First-principles data

| Crystal | Space group | Case | Method | Result | lab value |
|---|---|---|---|---|---|
| orthorhombic SnTi3 | - | - | r²SCAN, from the optical spectrum | conduction-electron plasma energy 1.63 eV | - |
| Ba2YCu3O7 (Y-123) | Pmmm, orthorhombic | - | r²SCAN+rVV10 | magnetization M 0.0 μ_B/atom | - |
| GaTe2Y3 | C2/m, monoclinic | temperature: 300 | Boltzmann equation in the hybrid HSE06 | mean phonon Γ/ω (HSE06, 300 K) 0.7 %; relative coherence contribution to the lattice thermal conductivity at 300 K (BTE, HSE06) 4.35 % | - |
| wurtz-stannite Cu2MgSe4Si | - | - | AMSET without the carriers' screening of phonons (r²SCAN's bands fitted to HSE06's, with spin-orbit coupling) | electron mobility at 600 K (AMSET) 177 cm²/Vs; maximum n-type power factor at 600 K (AMSET) 5.8 μW/(cm K²); Seebeck coefficient calculated with AMSET at 600 K and an electron concentration of 10¹⁹ cm⁻³ -180 μV K⁻¹; zT_max (n-type, 600 K, assumed κ_lat) 0.29; electron drift mobility along the second-best axis at T = 600 K from AMSET 184 cm²/Vs; intrinsic electron–polar-phonon scattering rate at 600 K 44.8 per ps | - |
| pyrite-type gold diantimonide(100) | - | - | r²SCAN | surface energy γ 0.4 J/m^2 | - |
| N4TaZr4 | I4/m, tetragonal | - | r²SCAN | current spin polarization (I_maj − I_min)/(I_maj + I_min) 0.00 %; ωp,min over all directions 2.86 eV; ħω_p (largest principal component) 3.77 eV; resistivity–mean free path product 21.1 10⁻¹⁶ Ω m²; resistivity–mean free path product along the most favorable axis 18.3 10⁻¹⁶ Ω m²; resistivity scaling figure of merit ρ0 × λ (worst axis) 30.1 10⁻¹⁶ Ω m² | - |
| O18RaV13 | P1, triclinic | - | r²SCAN+U | magnetization M 0.0 μ_B/atom | - |
| Gd2Au3In5 | Cmc21 | - | r²SCAN | modulus of rigidity 36 GPa; elastic modulus (E) 95 GPa | - |
| Be2CuGaTe4 | I-4, tetragonal | - | r²SCANh | calculated min. direct gap 1.86 eV; density 5.55 g/cm³; energy relative to competing phases 13 meV atom⁻¹ | - |
| Cu (copper) | - | - | r²SCAN | calculated Eg 0.0 eV | band gap = 0 eV (a metal, no gap) |
| CeGeTi | I4/mmm, tetragonal | - | r²SCAN | ΔHf -0.7 eV atom⁻¹ | - |
| ScSbS3 | Pnma | - | r²SCAN | r2SCAN high-frequency relative permittivity 8.05 | - |
| Al2O3 (aluminium oxide) | R-3c, rhombohedral | temperature: 300 | Boltzmann equation in PET-MAD, on a structure that the potential relaxed and DFT didn't | ratio of coherences' conductivity κC to total lattice thermal conductivity at 300 K (Boltzmann equation, machine-learned force field) 2.28 %; four-phonon scattering fraction for heat-carrying phonons at 300 K (BTE, MLIP) 4.1 %; thermal-conductivity-weighted median phonon mean free path at 300 K from the BTE with a machine-learning interatomic potential 39.2 nm; a-axis lattice thermal conductivity at 300 K (BTE, machine-learned potential) 29.97 W m-1 K-1; lattice thermal conductivity κb at 300 K from BTE calculations with an ML potential 29.97 W m-1 K-1; lattice thermal conductivity along [001] at 300 K obtained by solving the BTE with MLIP force constants 33.78 W m-1 K-1 | thermal conductivity = 0.3 W/(cm K) (corundum, in the basal plane, 298 K), thermal conductivity = 33 W/(m K) (α, corundum, single crystal, along c, undoped) |
| Bi2MgO5 | Pbca, orthorhombic | - | r²SCAN | ΔHf -1.5 eV atom⁻¹ | - |
| Ti3Ru4Si | Im-3m | (110) surface | r²SCAN | surface energy γ 2.7 J/m^2 | - |
| orthorhombic copper cadmium germanium sulfide | - | - | HSE06 | ΔHf -0.5 eV atom⁻¹ | - |